formula & symmetry & case & method & remark & result \\
\hline
AlCu2Ni3 & P-3m1 & - & DFT-PBEsol & without LO-TO splitting & maximum zone-center phonon frequency (no LO-TO splitting) 339 cm-1 \\
Au3In4La & P4/mmm & substitutional Pt on the Au site (Pt_Au) (5-fold site), 1 out of 12 & DFT-HSE06 & - & substitution energy -0.69 eV \\
CdCu2O4 & I4_1/a & substitutional S on the O site (S_O), 1 out of 16 & DSH & - & calculated maximum gap around the Fermi energy 1.760 eV; calculated energy gap between occupied and unoccupied states 1.760 eV \\
AgPd12Sn3 & P4/mmm & - & DFT-HSE06 & - & density of electronic states g(E) within roughly 0.4 eV on either side of the Fermi level 0.452 states/eV per atom \\
SiO2 (silicon(IV) oxide) & P-1 & substitutional Pt on the Si site (Pt_Si) (site 1 of 2), 1 out of 12 & MS0 & doubtful: it includes the strain energy of another functional's geometry & substitution energy 10.46 eV \\
SSe3Ti5 & Cm & - & TM & doubtful: it includes the strain energy of another functional's geometry & ΔE_mix vs. I4/m Ti5Se4 and I4/m Ti5S4 2.049 meV atom⁻¹ \\
CCr5Ge3 & P6_3/mcm & substitutional Mo on the Cr site (Mo_Cr) (8-fold site), 1 out of 20 & DFT-r2SCAN & doubtful & substitution energy -0.79 eV \\
(100) OSc3Sn surface & P4/mbm & 9.2 Å thick & DFT-PBEsol & - & density of electronic states g(E) within roughly 0.2 eV on either side of the Fermi level 1.073 states/eV per atom \\
(100) AgGa2Pt2 surface & P4/mbm & 11.1 Å thick & optB88-vdW & - & WF 5.12 eV \\
La2W3O12 & C2/c & Cu substituting for W (4-fold site), 1 in 6 & DFT-PBEsol & - & total spin magnetic moment of the cell 1 μ_B; largest local magnetic moment (spin contribution) 0.534 μ_B \\
PtS4Se4Sn3 & P3m1 & substitutional Al on the Sn site (Al_Sn) (site 1 of 3), 1 out of 9 & r2SCAN+rVV10 & - & substitution energy -0.65 eV \\
(110) Rh8Ti surface & I4/mmm & 11.4 Å thick & DFT-PBEsol & - & surface energy 2.62 J/m2 \\
MgLaAg & P-62m & Pd substituting for Ag (6-fold site), 1 in 9 & DFT-HSE06 & - & density of electronic states g(E) within roughly 0.4 eV on either side of the Fermi level 0.773 states/eV per atom \\
Ag2MgSnTe4 & I-42m & substitutional Zn on the Mg site (Zn_Mg), 1 out of 5 & DFT-HSE06 & - & calculated maximum gap around the Fermi energy 0.824 eV; calculated energy gap between occupied and unoccupied states 0.824 eV \\
Nb3Au & P4/mmm & Cd substituting for Au, 1 in 8 & DFT-HSE06 & doubtful: it includes the strain energy of another functional's geometry & substitution energy 0.72 eV \\
PtAg2 & P-3m1 & (10-11) surface, 11.4 Å film & DFT-HSE06 & doubtful: it includes the strain energy of another functional's geometry & surface energy 1.25 J/m2 \\
MgMnIn4S8 & R3m & - & DFT-PBEsol & - & V/N 21.9 Å^3/atom \\
HfN2TiZr2 & Amm2 & - & DFT-PBEsol & without LO-TO splitting & maximum zone-center phonon frequency (no LO-TO splitting) 573 cm-1 \\
Al4OsRu & Pmc2_1 & - & PET-OMat-S (machine-learned potential) & - & V/N 14.2 Å^3/atom \\
BrI3Mg2 & Pm & neutral I monovacancy (V_I) (site 3 of 3), 24 atoms/cell & HSE12 & - & calculated maximum gap around the Fermi energy 2.588 eV; calculated energy gap between occupied and unoccupied states 1.319 eV; total spin magnetic moment of the cell 1 μ_B; largest local magnetic moment (spin contribution) 0.041 μ_B \\
BaMg2Au & Cmcm & - & DFT-PBEsol & - & formation energy per atom -0.46 eV/atom \\
(100) Cs2F5NbORb surface & I4mm & 9.9 Å thick & DFT-HSE06 & - & calculated energy band gap 0.00 eV \\
Ge2IrTi2 & P4/mnc & - & DFT-r2SCAN & - & density of electronic states g(E) within roughly 0.4 eV on either side of the Fermi level 0.638 states/eV per atom \\
MoN6Ta5 & P31m & substitutional As on the N site (As_N) (next to 5 Ta), 1 out of 18 & DFT-r2SCAN & - & density of electronic states g(E) within roughly 0.4 eV on either side of the Fermi level 0.285 states/eV per atom \\
Ba2AuP & R-3m & - & HSEsol+SOC & - & CBM effective mass 0.32 m_e \\
Ga2O8SbTa & Cmmm & substitutional Sn on the Ga site (Sn_Ga), 1 out of 8 & MS1 & doubtful: the moment doesn't fit the electron count, so bands are partly filled on this k-mesh & total spin magnetic moment of the cell 0.555 μ_B; largest local magnetic moment (spin contribution) 0.096 μ_B \\
As3Se4 & - & substitutional Sb on the As site (Sb_As) (site 1 of 2) in a sheet, 1 out of 12 & r2SCAN+SOC & doubtful & density of electronic states g(E) within roughly 0.4 eV on either side of the Fermi level 0.361 states/eV per atom \\
MgScZr & P4/nmm & - & DFT-r2SCAN & - & cell parameter a 3.236 angstrom; unit-cell parameter c 13.41 angstrom; crystal density 3.796 g/cc; ⟨dNN⟩ 3.153 angstrom; minimum atomic pair distance r_min 3.116 angstrom \\
NbIr & P4/mmm & Cd substituting for Nb, 1 in 16 & r2SCAN+SOC & - & substitution energy 1.60 eV \\
(110) Mo3W surface & Fm-3m & 8.9 Å thick & r2SCAN+SOC & - & WF 4.70 eV \\
Cu5Rh4 & I4/mmm & substitutional Al on the Cu site (Al_Cu) (next to 4 Cu and 8 Rh), 1 out of 15 & r2SCAN+rVV10 & - & density of electronic states g(E) within roughly 0.4 eV on either side of the Fermi level 1.006 states/eV per atom \\
(100) PtSnTe surface & Pca2_1 & 6.5 Å thick & HSEsol & doubtful & calculated direct band gap 0.484 eV \\